Computed values

Crystal  Space group  Case  Functional  Remark  Result
monoclinic HfO2  P21/c  S on O's site next to Ta on Hf's site, charge -1, spin 1, on the O site with 3 Hf at a mean 2.08 Å, about C1 symmetry, nucleus: Hf with 6 O at 2.04 to 2.34 Å and 1 S at 2.37 Å, 4.41 Å from the atom with the most spin  DD-PBE0 on HSE06 geometries  -  spin density integrated over the atom's Voronoi cell 0.025 electrons
aqueous-phase intermediate of Si-C bond breaking in cluster Si(OH)3-CH3 (low-k organosilicate model) by anionic HF2⁻  -  2 further explicit waters, etchant at 1 mol/L, associative path; at this point: adduct  ωB97M-V/SMD//B3LYP-D4  -  WBI of the Si–C bond to the leaving group 0.77; IAO partial charge of the central Si 1.82 e; IAO charge on the leaving C -0.93 e; WBI of the newly formed Si–F bond 0.46
Ga dangling bond with N_3 back-bonding and an added Cl, near the SiO2/GaN interface on the polar faces  -  0.6 Å into the GaN from interface 1, the Ga face, (0001), of GaN against SiO2  r2SCAN  one site in one model; one charge is only metastable; a lower structure may be missing; the passivant also bonds to other atoms; the same calculation in HSE06 missed its lab check  energy of the +2/+1 transition level relative to the valence-band edge of GaN -0.74 eV
beta-gallium(III) oxide  C2/m, monoclinic  substitutional gold on the gallium site, on the Ga site with 6 O neighbours at a mean 2.00 Å, net spin 1 μB at charge -1 and 0 μB at charge -2  r2SCAN  it has rearranged away from the named sites; such energies were too low in their lab check  vertical excitation energy from the defect level to the CBM, initial charge state -2 1.77 eV
ZrO2, o-phase, Pbca, antipolar  -  clamped to the polar phase's (101) plane at +3% biaxial strain, in its own lowest orientation  r2SCAN+rVV10  -  average Bader charge of Zr 2.69 e; average Bader charge of O -1.35 e
surface reaction Al(C2H5)2* + RuF5* ⟶ Al(C2H5)2F* + RuF4* on the Al/Ru-terminated RuAl(110) slab  -  -  harmonic transition-state theory on r2SCAN+rVV10//rev-vdW-DF2  the same calculation in rev-vdW-DF2 missed its lab check on barriers; the energy of spin polarization is rev-vdW-DF2's; no saddle was found on the path; the slab's lower magnetic state isn't used; further bonds break past the saddle  log10 of the reverse rate coefficient in s⁻¹ per surface site at 300 °C, for unit coverages of the reacting species 0.0
Li-doped monoclinic Hf0.5Zr0.5O2 (P21/c) with Li on 6.25% of cation sites and charge-compensating vacancies on 4.69% of O sites  -  stress-free, one quasi-random Hf15Zr15Li2O61 cell  r2SCAN+rVV10  not checked against measurements  theoretical band-gap energy (counting any defect levels) 4.19 eV
an O vacancy with added N near the interface of amorphous Al2O3 on monolayer MoS2  -  1.5 Å into the amorphous Al2O3 from interface 1  TASK  one site in one model; the same calculation in HSE06 missed its lab check  (0/-1) charge transition level above the VBM of monolayer MoS2 1.76 eV
amorphous oxide with a metal composition of In:Ga:Zn = 10:1:1  -  O atom (bonded to 4 In at 2.14 to 2.28 Å), defect-free, quenched sample 6  HSE06 on r2SCAN geometries  such values missed their lab check; a learned potential made the glass  electric quadrupole coupling constant C_Q of the O-17 nucleus 3.77 MHz
one Sr adatom on free-standing monolayer 1H-MoS2 with three vacant S columns around one ring  -  -  HSE06+rVV10 on r2SCAN+rVV10 geometries  the same calculation in r2SCAN+rVV10 missed its lab check  E_TS (through-sheet penetration, free atom = 0) -0.58 eV; saddle-point energy for permeation through the sheet, relative to an adatom on the pristine sheet 1.00 eV
anatase cell of 12 TiO2 units with 4 Zn and 8 Sb occupying Ti positions  -  lowest arrangement found, stress-free, space group Cm, the ideal anatase cell's axes a ≤ b  PBEsol  not checked against measurements  cell parameter a 3.946 Å; unit cell parameter b 3.967 Å; unit-cell dimension c 9.875 Å; V/f.u. 38.65 Å³; maximum angular distortion of the unit cell from 90° 0.2 °
adsorption of BF3 on fluorinated anatase TiO2(101) bearing 5.2 terminal and 5.2 bridging F per nm²  -  coverage 0.86 per nm², intact  ωB97M-V//r2SCAN+rVV10  not checked against measurements  electronic adsorption energy ΔE_ads, exothermic negative -0.26 eV
Cl substituting for Cu at the metastable form of the coincidence interface of Al-terminated θ-CuAl2(001) with Ta-terminated WC-type TaN(0001)  -  one solute atom per 1.08 nm², matched at 3:15 surface cells, rotated by 15°, TaN strained by 0.1% and -3.7%  r2SCAN  not checked against measurements; an idealized interface, with no sites tried inside the TaN; the clean interface may be only metastable; may depend strongly on the coverage; the solute relaxes over 1 Å off that site  segregation energy from its most stable form, off the lattice sites beside an empty Cu site, in bulk CuAl2 (negative if bound) (most stable site) -1.89 eV
GaN(0001) with 75 % Cl coverage relative to top-layer Ga  -  top Ga atom (originally bonded to 3 N and 2 Cl) carrying 2 HCOO (the surface has 2 Cl fewer), 1.05 nm² cell  r2SCAN+rVV10  a state may be metastable; the polar slab has an unscreened field  Bader partial charge on the gallium atom 1.83 e; sum of the Bader charges of the ligands -1.34 e; Δz of the Ga atom (positive outward) 2.92 Å; smallest bond length linking the gallium atom to the surface 2.19 Å; number of remaining Ga–surface bonds 1
amorphous phase of Y2Si2O7  -  one Ne atom, at one cell's bottleneck, in a ring of 2 Y, 2 Si and 4 O atoms, centred 1.51 Å from the nearest atom of the undisturbed glass, closest contact Ne to O 2.22 Å  r2SCAN on r2SCAN+rVV10 geometries  not checked against measurements; a learned potential made the glass; bonds of the glass change  permeation barrier (highest point on the lowest-barrier path through the glass, relative to the free gas) 2.07 eV; overall diffusion barrier along the optimal minimum-energy path (MEP) through the glass, referenced to the lowest-energy site 1.97 eV
amorphous oxide with a metal composition of In:Ga:Zn = 3:1:1  -  Zn atom (bonded to 4 O; 2.96 Å from the defect) at interstitial H (charge -1; as H on metal; nearest metals Ga at 1.8 Å, In at 1.9 Å, Zn at 3.0 Å, In at 3.4 Å and In at 3.4 Å)  r2SCAN  not checked against measurements; a learned potential made the glass; usually not the lowest form at this charge; without the cell's charged background, about 0.2 eV higher per unit of positive charge; with the core hole its sign may differ  Zn 1s binding energy shift in the initial-state approximation, relative to the Zn mean in the pristine film 0.24 eV; initial-state ΔBE(Zn 1s) vs. the same atom without the defect 0.10 eV
an extra O atom in amorphous Cu50Ta50  -  in one cell, at the most stable site, with nearby atoms Ta 2.08, Ta 2.16, Ta 2.20, Ta 2.20, Ta 2.21 Å away  r2SCAN  a most stable site has a host atom moved to another place, and a lower one may have been missed; a learned potential made the glass  vibrational frequency ν_min of O (lowest of 3 modes, fixed host) 377 cm⁻¹; frequency of the second-lowest of the three oxygen vibrational modes with the host held fixed 403 cm⁻¹; O vibrational frequency (frozen host, highest of three modes) 486 cm⁻¹
H–Si(100)(2×1) with one Si–H bond per dimer atom  -  O atom (bonded to Mo, and to Si of the surface) of intact adsorbed MoOCl4, coverage 0.85 per nm²  r2SCAN+rVV10  partly dissociated, with a bond stretched by over 18%; at best metastable, as a reacted form is lower; a bond of the surface opens  O–Mo bond length 1.90 Å; interatomic distance of the O-Si bond (adsorbate to substrate) 1.67 Å; height z (z = 0 at the top heavy atom of the adsorbate-free surface) 1.8 Å
4H-SiC(0001), with one OH on each top Si atom  -  ordered monolayer of the silanetriol C6H3F5O3Si (O-H* + R-Si(OH)3 → O-Si(OH)2R* + H2O, R = pentafluorophenyl), 3.05 molecules per nm², 1 per cell  optB88-vdW on rev-vdW-DF2 geometries  this kind of calculation missed its lab check; on the hexagonally stacked one of this polytype's two terraces; such changes were mostly too negative; the silanes aren't cross-linked; the uncoated slab has two close forms, which differ in work function  coating-induced work function change Δφ from the vacuum level shift under flat-band conditions 0.83 eV
α-Al2O3  R-3c  C on Al's site next to Mg on Al's site, charge +3, spin 3/2, about C1 symmetry, nucleus: Mg with 6 O at 1.94 to 2.11 Å, part of the defect, 3.57 Å from the atom with the most spin  HSE06  the ground state is unsure; the isotropic part lacks core polarization  smallest-magnitude principal value of the ²⁵Mg hyperfine tensor 0.06 MHz; magnesium-25 hyperfine interaction along the principal axis of second-strongest coupling 0.07 MHz; largest-magnitude ²⁵Mg A-tensor eigenvalue -0.08 MHz
Ga-substituted polar orthorhombic ZrO2 with Ga on 6.25% of cation sites and 1.56% of the O sites vacant to compensate it  -  (111) film at +1% biaxial strain, one quasi-random Zr30Ga2O63 cell, uniform polarization reversal with oxygen crossing the cation planes, through Pbcm  LDA  the same calculation in r2SCAN+rVV10 missed its lab check; real films switch at far lower fields  forward-switching intrinsic E_c, from the steepest gradient of the energy–polarization path 15.4 MV/cm; backward intrinsic coercive field (maximum-slope estimate from the switching path) 15.4 MV/cm
bare (10-10) facet of hexagonal wurtzite ZnO  -  reacted GeH4 (split into GeH3 (on O) and H (on Zn)), coverage 0.75 per nm²  r2SCAN on r2SCAN+rVV10 geometries  other products may be lower  E_vac(with adsorbate) − E_vac(without adsorbate) -0.16 eV
Hf0.5Zr0.5O2 on Si(001) with an interfacial SiO2 layer  -  Si atom (bonded to 1 H at 1.72 Å and 4 Si at 2.33 to 2.52 Å; bonded to the added H; 7.4 Å into the Si from the Si/SiO2 interface at the channel's upper face) at interstitial H (charge -1; 7.4 Å into the Si from the Si/SiO2 interface at the channel's lower face) in a stack  r2SCAN ΔSCF on HSE06 geometries  atoms' shifts narrowly missed their lab check; one small model of the interface; the frozen core made Si's shifts 12% too large in test molecules  Si 2p binding energy shift with respect to the same atom without the defect -0.44 eV
zinc(II) selenide  -  substitutional indium on the zinc site neighboring the hydrogen interstitial, charge 0, C3v symmetry, local vibrational mode: the 2nd highest of 2, a bend or wag of H across its bond to In, 2-fold degenerate  RPBE at r2SCAN's lattice  -  harmonic wavenumber for a supercell of 64 lattice sites with single-k-point sampling 670 cm⁻¹
reaction IrCp(CO)2* + O* → Ir(cyclo[CCHCHCHCH])(CO)2* + OH* on Ir(111) precovered with 7.4 O per nm²  -  1.61 nm² cell  rev-vdW-DF2  this method missed its lab check on clean surfaces' barriers; it binds differently on the clean surface; the clean surface's cell may differ in width  transition-state destabilisation relative to the clean surface, both energies referenced to the gas (positive = less stable) 2.41 eV
gas-phase dissociative electron attachment e⁻ + NbF4(OiPr) → NbF3(OiPr)⁻ + F  -  -  PBE0-D3(BJ)//ωB97X-D3(BJ)  not checked against measurements  0 K thermochemical limit for the reaction 4.31 eV
isolated In adatom on H-covered Ru(0001) (1 ML H, fcc sites)  -  -  RPBE  the same calculation in r2SCAN+rVV10 missed its lab check on metal adatoms  E_ad, free-atom reference (negative for exothermic adsorption) -1.904 eV
β-silicon nitride  -  substitutional aluminum on the silicon site neighboring substitutional magnesium on the silicon site, charge 0, spin 1/2, about C1 symmetry, nucleus: Al with 4 N at 1.79 to 1.96 Å, part of the defect, 4.65 Å from the atom with the most spin  HSE06  the isotropic part lacks core polarization  aluminum-27 A-tensor principal value closest to zero -0.14 MHz; principal ²⁷Al hyperfine coupling of second-largest magnitude -0.77 MHz; ²⁷Al principal hyperfine constant A_ii (largest in magnitude) -0.81 MHz
reactant complex of the gas-phase protolysis MoO2(acac)2 + HCOOH → MoO2(HCOO)(acac) + Hacac  -  singlet; Hacac: acetylacetone (enol), acac: acetylacetonate  r2SCAN-D4//ωB97X-D3(BJ)  not checked against measurements  enthalpy at 298 K with respect to the infinitely separated reactants -50.0 kJ/mol
amorphous In-Ga-Zn oxide (In:Ga:Zn = 3:2:1)  -  O atom (neighbours Ga at 1.89 Å (which has 5 O), Ga at 1.96 Å (5 O), In at 2.33 Å (5 O), In at 2.64 Å (6 O); 2.73 Å from the defect) at interstitial H (charge -1; as H on metal; nearest metals In at 1.9 Å, In at 2.2 Å, In at 2.7 Å, In at 2.8 Å and Ga at 2.9 Å)  r2SCAN  not checked against measurements; a learned potential made the glass; usually not the lowest form at this charge; without the cell's charged background, about 0.2 eV higher per unit of positive charge; with the core hole its sign may differ  O 1s binding energy shift in the initial-state approximation, relative to the O mean in the pristine film -0.08 eV; initial-state ΔBE(O 1s) vs. the same atom without the defect 0.46 eV
otherwise clean GaP(110) surface  -  reaction AsH2C(CH3)3(g) + Cl* → AsHC(CH3)3* + HCl(g) (exchange with a surface group; the molecule's H atom bonds to the surface group's Cl atom, and the rest of the molecule stays on the surface) at a surface Ga atom, a neighbouring P bears H, 1.25 nm² cell  r2SCAN+rVV10  not checked against measurements  energy change on reactant adsorption (adsorbed minus separated) -1.15 eV; E(separated products) − E(separated reactants) 0.75 eV
Si-centred dangling bond with C₃ back-bonds near the nitrogen-incorporated SiO2/4H-SiC polar-face interfaces  -  0.7 Å into the 4H-SiC from interface 1, the Si face, (0001), of 4H-SiC against nitrided SiO2, total charge 0, reaction: Si-H + HF → Si-F + H2  r2SCAN  one path at one site in one model; not checked against measurements  initial-state energy relative to the isolated neutral passivated site and gas-phase HF -0.13 eV; transition-state energy relative to the isolated neutral passivated site and gas-phase HF 1.55 eV; reaction energy ΔE_r with non-interacting reactants and non-interacting products -1.36 eV